compound  system  method  remark  initial-state contribution to the O 1s binding energy shift from the average over O atoms in the defect-free film [eV]  initial-state O 1s core-level binding energy shift relative to the same atom in the defect-free structure [eV]
glassy InGaZnO4  O atom (bonded to 3 In and 1 Zn; 3.44 Å from the defect) at interstitial H (charge +1; as a hydroxyl; nearest metals Ga at 2.5 Å, In at 2.6 Å, In at 2.7 Å, In at 2.9 Å and Ga at 2.9 Å)  r²SCAN  not checked against measurements; a learned potential made the glass; includes a lasting rearrangement of the glass; without the cell's charged background, about 0.2 eV higher per unit of positive charge; with the core hole its sign may differ  0.42  0.01